BaY3(BO3)4 (R32) / r2SCAN / Ba phonon band center 91 cm-1 / Y phonon band center 160 cm-1 / B phonon band center 854 cm-1 / O phonon band center 444 cm-1
full-Heusler Fe2TiGe (#225) / r2SCAN / Fe phonon band center 257 cm-1 / Ti phonon band center 280 cm-1 / Ge phonon band center 212 cm-1